{"compound": "cubic TiNi5", "space_group": "F-43m", "method": "r²SCAN+rVV10", "formation energy [eV/atom]": -0.20}
{"compound": "Zn3Mo2O9", "space_group": "P21/m", "method": "r²SCAN+D3(BJ)", "formation energy [eV/atom]": -1.92}
{"compound": "CeSeF", "space_group": "P4/nmm", "method": "TM", "volume [Å³/atom]": 19.5}
{"compound": "hexagonal KAs4O6Br", "space_group": "P6/mmm", "system": "neutral bromine self-interstitial, 36-atom cell", "method": "DFT-LDA", "net spin moment of the cell [μB]": 1, "largest spin moment on one atom [μB]": 0.472}
{"compound": "TaWCN", "space_group": "P-6m2", "system": "(11-20) surface, 7.3 Å film", "method": "DFT (PBEsol)", "density of states within about 0.2 eV of the Fermi level [states/eV per atom]": 0.557}
{"compound": "triclinic ZnGa2S2Te2", "space_group": "P1", "method": "DD-RSH-CAM", "calculated band gap [eV]": 2.42}
{"compound": "monoclinic Ba2InSe4", "space_group": "P2_1/m", "method": "PET-OMAD-S (machine-learned potential)", "shear modulus (Hill average) [GPa]": 14.89, "Young's modulus (Hill average) [GPa]": 38.57, "highest zone-centre vibration of the computed cell [cm⁻¹]": 228.3, "Poisson's ratio (Hill average)": 0.295, "longitudinal speed of sound in a polycrystal [km/s]": 3.057, "transverse speed of sound in a polycrystal [km/s]": 1.647}
{"compound": "yuanjiangite (AuSn)", "method": "DFT (PBEsol)", "density of states within about 0.4 eV of the Fermi level [states/eV per atom]": 0.319}